MgZnO2 in P-6m2, -1.5% biaxial strain in the (10-10) plane, other dimensions held; DFT (PBEsol); nearest-neighbor distance averaged over all atoms: 1.991 Å; shortest Zn–X distance (X in the first shell): 1.991 Å; first-shell Zn bond distance (max.): 2.108 Å
cubic perovskite LaAlO3; r2SCAN meta-GGA (remark: doubtful); hole effective mass m_h* harmonically averaged over directions: 0.913 mₑ
monoclinic Cd4SeTe3 in Cm, no. 8, +1.2% biaxial strain in the (100) plane; PW91; m_e*: 0.05 mₑ
tetragonal MoLaCsO5 in P4/nmm, no. 129; PET-MAD-S 1.6 (machine-learned potential) (remark: without LO-TO splitting); top zone-centre optical mode: 850 cm⁻¹
trigonal Al2BiYO6 in P-3m1, no. 164; MACE-MPA-0 (machine-learned potential); average volume per atom: 12.6 Å³/atom
Ti8CN7 in Cmmm, +3% biaxial strain in the (001) plane, other dimensions held; DFT (PBEsol); mean density of states in a window of roughly ±0.4 eV centred on E_F: 0.423 states/eV per atom
Fe2Pt3Ni3 in P4mm; EAM (force field); average volume per atom: 12.2 Å³/atom
cubic perovskite CaSnO3 in Pm-3m; revTPSS; computed band-gap energy: 1.65 eV; vs experiment: CaSnO3 (perovskite, Pnma): optical gap = 4.44 eV
monoclinic PtHfSe4 in P2/m, no. 10; PBE+D3(BJ); ΔE_f: -0.76 eV per atom
rhombohedral Nb2LiNaO6 in R3, no. 146; HSE06@PBE; computed band-gap energy: 6.02 eV
tetragonal Sn2In2Au in I4mm, no. 107; PET-OMAD-S (machine-learned potential); frequency of the lowest Γ-point optical mode (negative values denote imaginary frequencies): 20.51 cm⁻¹
hexagonal Rh5La in P6/mmm, no. 191; DFT (PBEsol); mass per unit volume: 10.71 g/cm3; nearest-neighbor distance averaged over all atoms: 2.682 Å; a-axis lattice constant: 5.225 Å; c-axis lattice parameter: 4.286 Å; mean radius of the first coordination shell around the rhodium site: 2.618 Å
trigonal FeI2 in P-3m1, no. 164, -3% biaxial strain in the (0001) plane; rev-vdW-DF2 (remark: doubtful: the average over energy may be far from the value at the Fermi level itself, and can even change the other way); mean density of states in a window of roughly ±0.4 eV centred on E_F: 1.070 states/eV per atom
orthorhombic MoRe2O9 in Cmmm, no. 65; DFT (PBE); average volume per atom: 15.1 Å³/atom
CaCdO2 in P4/mmm; vdW-DF-cx; average volume per atom: 14.3 Å³/atom
hexagonal NbYN2S in P-6m2, no. 187; rSCAN; computed E_g (direct): 0.697 eV